Calculations on lanthanum yttriate (P3m1) with DFT-r2SCAN (remark: doubtful) yield a hole eff. mass (directional harmonic avg.) of 1.219 m_e. Calculations on Na2AgBi3S6 (C2/m) (-0.5% biaxial strain in the (001) plane) with DFT (LDA) yield a hole eff. mass (directional harmonic avg.) of 0.454 m_e. With AM05, we obtain for BaFCl (P4/nmm) (-1% biaxial strain in the (100) plane) a hole eff. mass (directional harmonic avg.) of 1.473 m_e, a strain energy of 1.164 meV atom⁻¹ and an average in-plane stress (tensile positive) of -0.819 GPa. Calculations on HfGe2Si3N8 (Pm) (+1.6% biaxial strain in the (100) plane, other dimensions held) with DFT-PBEsol (remark: doubtful) yield a hole eff. mass (directional harmonic avg.) of 1.539 m_e. Calculations on Pb2SnTiO6 (R3m) with DFT (LDA) yield a hole eff. mass (directional harmonic avg.) of 0.701 m_e. Calculations on GaAl2BAs4 (Cm) (+2.4% uniaxial strain along [100]) with DFT (LDA) yield a hole eff. mass (directional harmonic avg.) of 0.184 m_e, a strain energy of 4.589 meV atom⁻¹ and a uniaxial normal stress (compression negative) of 3.096 GPa. Calculations on strontium metaplumbate (Imma) with DFT-PBE (remark: doubtful) yield a hole eff. mass (directional harmonic avg.) of 0.942 m_e. Calculations on indium gallium zinc oxide (R3m) (+1% uniaxial strain along [11-20]) with DFT-PBEsol (remark: doubtful) yield a hole eff. mass (directional harmonic avg.) of 1.002 m_e. With GLLB-SC, we obtain for CdSnF4 (R-3m) a hole eff. mass (directional harmonic avg.) of 2.829 m_e. Calculations on Pb3SSeTe (P3m1) with DFT-PBEsol (remark: doubtful) yield a hole eff. mass (directional harmonic avg.) of 0.106 m_e. Calculations on HfZr3O8 (Amm2) (+5.4% shear strain between [001] and [010]) with DFT-PBEsol (remark: doubtful) yield a hole eff. mass (directional harmonic avg.) of 1.553 m_e. Calculations on barium metatitanate (I4/m) (-2% biaxial strain in the (001) plane) with DFT-r2SCAN yield a hole eff. mass (directional harmonic avg.) of 2.076 m_e, a strain energy of 5.067 meV atom⁻¹ and an average in-plane stress (tensile positive) of -2.482 GPa. With DFT-PBEsol, we obtain for MgCd2S3 (Imm2) a hole eff. mass (directional harmonic avg.) of 0.443 m_e. Calculations on W2Se3Te (Pmn21) with PBE+D3(BJ) (remark: doubtful) yield a hole eff. mass (directional harmonic avg.) of 0.940 m_e. With DFT-PBEsol, we obtain for Rb2AgSb (Cmcm) (+0.8% biaxial strain in the (100) plane) (remark: doubtful) a hole eff. mass (directional harmonic avg.) of 2.047 m_e. With DFT-PBEsol, we obtain for PbAl2S4 (Cccm) (+2% biaxial strain in the (001) plane, other dimensions held) a hole eff. mass (directional harmonic avg.) of 0.879 m_e, a strain energy of 5.927 meV atom⁻¹ and an average in-plane stress (tensile positive) of 2.115 GPa. Calculations on WMo3S7Se (P3m1) (+2% biaxial strain in the (0001) plane, other dimensions held) with PBE+D3(BJ) (remark: doubtful: the gap is so narrow that the bands may be inverted) yield a hole eff. mass (directional harmonic avg.) of 0.825 m_e. Calculations on Zn3S2Se (P3m1) (-2.4% biaxial strain in the (11-20) plane) with DFT-PBE yield a hole eff. mass (directional harmonic avg.) of 0.336 m_e, a strain energy of 10.24 meV atom⁻¹ and an average in-plane stress (tensile positive) of -3.114 GPa. Calculations on TiO2 (P6422) with AM05 (remark: doubtful) yield a hole eff. mass (directional harmonic avg.) of 1.657 m_e. Measurements on TiO2 (anatase, I41/amd) find a hole mass of 0.8 m_e. With DFT-r2SCAN, we obtain for potassium orthomolybdate (Fd-3m) a hole eff. mass (directional harmonic avg.) of 3.015 m_e. With vdW-DF, we obtain for LiNbCl6 (R-3) a hole eff. mass (directional harmonic avg.) of 2.980 m_e. With DFT-PBEsol, we obtain for SnGe3Si2N8 (Pm) (remark: doubtful) a hole eff. mass (directional harmonic avg.) of 1.811 m_e. Calculations on B3P2As (I-4m2) (-1% uniaxial strain along [100]) with r2SCAN+D3(BJ) yield a hole eff. mass (directional harmonic avg.) of 0.248 m_e, a strain energy of 1.636 meV atom⁻¹ and a uniaxial normal stress (compression negative) of -3.919 GPa. With DFT-PBE, we obtain for Mg2Hg3STe4 (Cm) (remark: doubtful: the gap is so narrow that the bands may be inverted) a hole eff. mass (directional harmonic avg.) of 0.087 m_e.